wurtzite CoO(0001) with 5.7 bridging OH per nm² (a model of native cobalt oxide), reaction Ru(tmm)(CO)3 → C7H5O3Ru* + H* (by C-H scission, and then H2O leaves to the gas; Ru(tmm)(CO)3 = tricarbonyl(trimethylenemethane)ruthenium) at a full inhibitor layer of acetylacetone (enol) (bound by Hacac + OH* → C5H7O2* + H2O; 2.8 per nm²), less one molecule per cell,, in-plane cell area 1.40 nm² by r2SCAN+rVV10 (remark: an unconfirmed saddle; other bonds change too) => qB(reacting Co, TS) from Bader charge analysis 1.22 e, qB(reacting O, TS) from Bader charge analysis -1.23 e, qB(reacting C, TS) from Bader charge analysis -0.51 e, qB(reacting H, TS) from Bader charge analysis 0.47 e
bare Co(0001) slab, reaction Ru(tmm)(CO)3 → C7H5O3Ru* + H* (by C-H scission; Ru(tmm)(CO)3 = tricarbonyl(trimethylenemethane)ruthenium) at a full inhibitor layer of bis(dimethylamino)dimethylsilane (bound by SiMe2(NMe2)2 → SiC6H17N2* + ½ H2; 0.7 per nm²), in-plane cell area 1.47 nm² by r2SCAN+rVV10 => qB(reacting Co, TS) from Bader charge analysis 0.05 e, qB(reacting C, TS) from Bader charge analysis -0.41 e, qB(reacting H, TS) from Bader charge analysis -0.10 e